Simulation summary

Compound	Symmetry	Case	lab value	Method	Remark	Result
InSbS	C2/m	O substituting for S, 1 in 12	-	r2SCAN+D3(BJ)	-	calculated largest spacing between adjacent energy levels near the Fermi level 1.102 eV; calculated E_LUMO − E_HOMO 1.102 eV
SnBiAgS4	Imma	-	-	HSE06 hybrid DFT	-	calculated largest spacing between adjacent energy levels near the Fermi level 0.842 eV; calculated E_LUMO − E_HOMO 0.842 eV
rhombohedral AlBiO3	R3c	-	-	rev-vdW-DF2	-	calculated largest spacing between adjacent energy levels near the Fermi level 2.570 eV; calculated E_LUMO − E_HOMO 2.570 eV
NiBaO2	Cmcm	Ir substituting for Ni, Ir doping level: 12.5%	-	HSE06 hybrid DFT	doubtful: a hybrid seldom loses a moment, so this one has probably kept a false state from its start	calculated largest spacing between adjacent energy levels near the Fermi level 1.402 eV; calculated E_LUMO − E_HOMO 0.000 eV; total spin moment per cell 0.000 Bohr magnetons; max. atomic spin moment ms 0.000 Bohr magnetons
KAs4O6Br	P6/mmm	-	-	SCAN	-	calculated largest spacing between adjacent energy levels near the Fermi level 3.446 eV; calculated E_LUMO − E_HOMO 3.446 eV
In7CdSe8	Cm	distant dopant pair	-	r2SCAN+D4	-	calculated largest spacing between adjacent energy levels near the Fermi level 0.432 eV; calculated E_LUMO − E_HOMO 0.000 eV
IrPTe	Pbca	N substituting for P, substituted fraction x = 1/8	-	HSE06 hybrid DFT	-	calculated largest spacing between adjacent energy levels near the Fermi level 1.334 eV; calculated E_LUMO − E_HOMO 1.334 eV
Bi4Pb7Se13	P-1	neutral Se antisite on the Bi site (site 1 of 2), supercell size: 48 atoms	undoped Bi4Pb7Se13 (monoclinic, C2/m): band gap = 0.29 eV	HSE06 hybrid DFT	-	calculated largest spacing between adjacent energy levels near the Fermi level 0.318 eV; calculated E_LUMO − E_HOMO 0.000 eV
Ge2N2O	Cm	Zn substituting for Ge, substituted fraction x = 1/12	-	DD-r2SCANH	doubtful	calculated largest spacing between adjacent energy levels near the Fermi level 2.959 eV
Cd3Mg3STe5	P3m1	-	-	HSE06 hybrid DFT	-	calculated largest spacing between adjacent energy levels near the Fermi level 1.443 eV; calculated E_LUMO − E_HOMO 1.443 eV
V2MgO6	C2/m	-	-	HSE06 hybrid DFT	doubtful: a label or description may not fit the structure that was computed	calculated largest spacing between adjacent energy levels near the Fermi level 4.162 eV; calculated E_LUMO − E_HOMO 4.162 eV
Ga5Al3N7P	Cm	Mn substituting for Al (site 2 of 3), 1 in 6	-	r2SCAN+rVV10	doubtful: the moment doesn't fit the electron count, so bands are partly filled on this k-mesh	calculated largest spacing between adjacent energy levels near the Fermi level 0.343 eV; calculated E_LUMO − E_HOMO 0.000 eV
HInO2	P213	Cd substituting for In, 1 in 8	undoped HInO2 (phase not stated): band gap = 3.7 eV	HSE06 hybrid DFT	-	calculated largest spacing between adjacent energy levels near the Fermi level 2.665 eV; calculated E_LUMO − E_HOMO 0.000 eV; total spin moment per cell 1 Bohr magnetons; max. atomic spin moment ms 0.172 Bohr magnetons
In3Ga3P2As4	P1	-	-	HSE06 hybrid DFT	-	calculated largest spacing between adjacent energy levels near the Fermi level 0.691 eV; calculated E_LUMO − E_HOMO 0.691 eV
MoCa2O5	C2	Sr substituting for Ca, substituted fraction x = 1/8	-	HSE06 hybrid DFT	-	calculated largest spacing between adjacent energy levels near the Fermi level 4.485 eV; calculated E_LUMO − E_HOMO 4.485 eV
InAl2AsSb2	P1	neutral Sb vacancy (next to 3 Al and 1 In), 24-atom cell	-	HSE06 hybrid DFT	-	calculated largest spacing between adjacent energy levels near the Fermi level 0.247 eV; calculated E_LUMO − E_HOMO 0.000 eV